Crystal  Symmetry  System  Theory  Result
KMnCrTe2  P42/mmc  transition: Néel  r2SCAN linear response  linear-response Curie–Weiss temperature ΘCW -1885 K; magnon bandwidth from linear-response theory 136 meV; magnon velocity vm calculated by the linear-response method 44.0 km/s
Sr4Fe4O11  Cmmm  transition: Néel  r2SCAN linear response  linear-response Curie–Weiss temperature ΘCW -444 K